Computed values

Q: What does r2SCAN+rVV10 give for tetrakis(dimethylamido)hafnium adsorbed on a full inhibitor layer of pinacolborane (bound by HBpin → BC6H12O2* + ½ H2; 2.7 per nm²), less one molecule per cell, on clean tungsten (110) surface (1.48 nm² periodic slab model)?
A: The closest H···W contact, H of the molecule to W of the surface is 2.47 angstrom, the height of the precursor's Hf relative to the undisturbed layer's topmost non-H atom is 0.7 angstrom and the adsorbate net charge from Bader analysis is -0.03 e.